[PBEsol ΔSCF on r2SCAN+rVV10 geometries] bare Rh(111), C atom (bonded to 2 H, C and S) of intact adsorbed BuSH, coverage 1.01 per nm² (remark: not checked against measurements; at best metastable, as a reacted form is lower): core-level C 1s binding-energy shift (relative to C bonded to 2 H, C and S in gaseous BuSH, after adding the adsorbate-free surface's work function) = -1.06 eV
[r2SCAN+rVV10] TiN(111), with a full layer of O in the places of the next N, after adsorbing 9.7 Cl per nm², removal of one surface atom as Ti(g), A = 0.93 nm² per surface cell (remark: not checked against measurements; a rebuilt layer, which a real surface needn't reach; an upper bound): removal energy (at the easiest site found, with any ligands taken from the surface) = 12.97 eV
[r2SCAN ΔSCF] amorphous In-Ga-Zn oxide (In:Ga:Zn = 2:1:3), O atom (neighbours Ga at 1.85 Å (which has 4 O), Ga at 1.86 Å (5 O), Zn at 1.91 Å (4 O)), defect-free, quenched sample 1 (remark: not checked against measurements; a learned potential made the glass): core-level O 1s binding-energy shift (relative to its element's mean in the defect-free film) = 0.53 eV
[r²SCAN] alpha-quartz silica, hydrogen at an interstitial site, charge -1, C1 symmetry, local vibrational mode: the highest of 3, mainly a stretch of Si-H: harmonic wavenumber = 2044 cm-1, harmonic wavenumber (D in place of the defect's H) = 1470 cm-1, harmonic wavenumber (³⁰Si in place of ²⁸Si at a Si 1.51 Å from the defect's H) = 2043 cm-1
[HSE06 (relaxed in HSE06)] one F atom replacing one O atom in amorphous In-Zn oxide (In:Zn atomic ratio 2:1), on a threefold-coordinated O site with In neighbors at 2.05, 2.11 and 2.13 Å in the pristine host (remark: a learned potential made the glass; not checked against measurements; one site in one model): reaction energy of filling the O vacancy (negative if favourable) (from ½F2, charge 0 when empty and +1 when filled, Fermi level at the conduction band minimum) = -4.35 eV, reaction energy of filling the O vacancy (negative if favourable) (from ½F2, charge +2 when empty and +1 when filled, Fermi level at the conduction band minimum) = -4.14 eV
[ωB97M-V//ωB97X-D3(BJ)] gas-phase dissociation Al(allyl)3⁻ (rearranged) → Al(allyl)2 + allyl⁻ (remark: not checked against measurements): dissociation energy at 0 K = 2.62 eV
[r2SCAN+rVV10] GaN in the flat-layer P6_3/mmc-type hexagonal structure (planarity imposed), with Ca on 4.17% and Si on 4.17% of cation sites, no applied stress, one SQS realization with cell contents Ga44Ca2Si2N48: effective coordination number of N = 3.6, mean bond length of N = 1.945 Å
[r²SCAN] amorphous In-Zn-O with In:Zn = 1:2, O atom (bonded to 4 In; 3.11 Å from the defect) at interstitial H (charge -1; as a hydroxyl; nearest metals Zn at 2.4 Å, Zn at 2.5 Å, In at 2.6 Å, In at 2.6 Å and In at 2.8 Å) (remark: such values missed their lab check; a learned potential made the glass; it may ionize in a larger cell; metals trap two of the electrons, and in HSE06 such forms are almost never as stable as charge +1; includes a lasting rearrangement of the glass): quadrupole coupling C_Q of ¹⁷O = 4.14 MHz, field-gradient asymmetry η = 0.14